First-principles data

When MoW2S9 (space group Cmmm, #65) is calculated with DFT-PBE, the average volume per atom is 28.0 Å^3/atom.
When HfZr2WF12 (space group R-3m) (+0.75% uniaxial strain along [1-100]) is calculated with DFT (LDA), the lattice parameter c is 23.84 angstrom, the mass per unit volume is 4.886 g/cm3, the ⟨dNN⟩ is 2.016 angstrom, the minimum first-shell distance around W is 2.017 angstrom, the d_max from W to its first coordination shell is 2.021 angstrom and the average Poisson strain is -0.406 %.
We ran DFT-PBEsol on ordered In0.25Ga0.25Al0.5Sb (space group Pmm2, #25) (under 2 GPa pressure) and found that its lowest zone-center optical phonon frequency (negative if imaginary) is 36.54 cm^-1.
We ran MACE-MPA-0 (machine-learned potential) on ordered Ge0.75Si0.25 (space group P-6m2, #187) and found that its G_VRH is 44.50 GPa, its Hill-averaged Young's modulus is 112.2 GPa, its elastic stiffness constant C11 is 140.8 GPa, its elastic stiffness constant C12 is 51.57 GPa, its elastic stiffness constant C13 is 39.39 GPa and its elastic stiffness constant C33 is 160.1 GPa.